First-principles data

Si-Si oxidation by H$_{2}$SO$_{5}$(aq) at SiH$_{2}$-Si (edge of H-passivated Si10 cage, Si(100) cluster model), microsolvated by 3 additional waters, 1 M etchant with its components preassociated, oxidation in a single step
functional: ωB97M-V/SMD//B3LYP-D4
remark: this method missed its lab check; the change with temperature is unreliable
Gibbs energy barrier at 80 °C (largest rise from the reactants or any minimum reached first): 153.6 kJ/mol
log10 of the Eyring rate per bond in s⁻¹ (80 °C, 1 mol/L of preassociated etchant): -9.9
Gibbs energy barrier at 130 °C (largest rise from the reactants or any minimum reached first): 163.4 kJ/mol
log10 of the Eyring rate per bond in s⁻¹ (130 °C, 1 mol/L of preassociated etchant): -8.2